First-principles data

- SnGeTe2 (R3m): hybrid DFT (HSE06) theoretical band gap 0.57 eV
- half-Heusler TiNiGe (F-43m), temperature: 300: Boltzmann equation in r²SCAN average lattice thermal conductivity at 300 K (r2SCAN) 26.0 W/mK
- Al1 Li2 Si2 Zn1 (P-4m2): DFT (r2SCAN) formation energy from the elements -0.15 eV per atom
- B3 Cs1 H8 (Fmm2): DFT (r2SCAN) formation energy from the elements -0.27 eV per atom
- Ca2 La1 N2 (P-3m1): DFT (r2SCAN) magnetic moment 0.00 μ_B/atom
- Mg3CdO4 (Cmmm): hybrid DFT (HSE06) formation energy from the elements -2.28 eV per atom
- B1 C1 Sc3 (R-3m): r²SCAN, from the Fermi surface directionally averaged Drude plasma energy 2.63 eV
- α-BiB₃O₆: DD-RSH-CAM with spin-orbit coupling theoretical DD-RSH-CAM Eg(min. direct) − Eg(fundamental) 0.32 eV
- Ga4 La1 (I4/mmm): phonons alone in PBEsol, at 300 K electron mean free path λ (300 K) 7.4 nm
- SrHg (Pm-3m): PBEsol with the coupling to phonons electronic specific heat coefficient γ 3.97 mJ/(mol K²)
- O8 Te1 V2 Zn1 (P-4), wavelength: 1064: at 1064 nm, r²SCAN carried to HSE06's gap by Miller's rule effective nonlinear coefficient d_eff at 1064 nm in the optimum phase-matching direction 3.96 pm/V, d_eff²/n³ for phase-matched SHG at 1064 nm 2.76 pm²/V², Kurtz–Perry effective NLO coefficient dKP at a fundamental wavelength of 1064 nm 3.87 pm/V, maximum SHG coefficient d for parallel pump and harmonic polarizations at 1064 nm 5.29 pm/V
- Br3 Ge1 Li1 (R3c): DFT (r2SCAN) formation energy from the elements -1.03 eV per atom
- Mo1 O8 Si1 Sm2 (I-4): r²SCAN, of the electrons alone, at long wavelengths refr. index 2.070, n_max − n_min 0.077
- BaHgSbH (P3m1): hybrid DFT (HSE06) volume 25.9 Å³ per atom
- Bi2 S1 Sb2 Te2 (R-3m): HSE06 with spin-orbit coupling E_inv (HSE06, negative for inverted bands) -1.30 eV
- B2 Cs1 Nb1 O6 (Pmn2₁): DFT (r2SCAN) (remark: without LO-TO splitting) highest optical phonon frequency at Γ 1525 cm^-1